Within r²SCAN, triclinic Si6CN7 in P1, No. 1 (near configuration) (remark: doubtful: it includes the strain energy of another functional's geometry) is found to have an interaction energy of the pair (negative for attraction) of -0.267 eV.
Within GGA-PBE, Y6O8Cl in P1 (close pair) is found to have an interaction energy of the pair (negative for attraction) of 0.030 eV.
Within GGA-PBEsol, monoclinic Ga9In2GeAs12 in Cm, No. 8 (near configuration) is found to have an interaction energy of the pair (negative for attraction) of 0.071 eV.
triclinic Sb2Se25 in P1, No. 1 (near configuration) was studied in PBE+D3(BJ) (remark: doubtful: it includes the strain energy of another functional's geometry), where its interaction energy of the pair (negative for attraction) equals 0.428 eV.
Within r²SCAN, orthorhombic Ag16Cd2Na9 in Cmmm, No. 65 (near configuration) (remark: doubtful) is found to have an interaction energy of the pair (negative for attraction) of 0.021 eV.
Within r²SCAN, Si9C8As in Cm (close pair) is found to have an interaction energy of the pair (negative for attraction) of -1.290 eV.
Within PBE+D3(BJ), Hf12As2S19Se3 in P1 (far pair) is found to have an interaction energy of the pair (negative for attraction) of -0.146 eV.
Within PET-OMat-S (machine-learned potential), Pt9AuHg2P2 in Cm (close pair) is found to have an interaction energy of the pair (negative for attraction) of 0.411 eV.
Within r²SCAN, triclinic Hg10Ag2Cd3Te15 in P1, No. 1 (long dopant–dopant distance) (remark: doubtful) is found to have an interaction energy of the pair (negative for attraction) of 0.083 eV.
Within SevenNet-0 (machine-learned potential), orthorhombic Ni10Co2Fe3Mn in Pmm2, No. 25 (long dopant–dopant distance) (remark: doubtful: the cells may differ in a second way, such as a distortion that only some of them made, so their differences needn't come from the stated change) is found to have an interaction energy of the pair (negative for attraction) of -0.204 eV.
orthorhombic In2Sc4Y2CN7 in Fdd2, No. 43 (long dopant–dopant distance) was studied in GGA-PBE, where its interaction energy of the pair (negative for attraction) equals 0.003 eV.
trigonal FeGa7Se8 in P3m1, No. 156 (near configuration) was studied in GGA-PBEsol (remark: doubtful: it includes the strain energy of another functional's geometry), where its interaction energy of the pair (negative for attraction) equals -0.286 eV.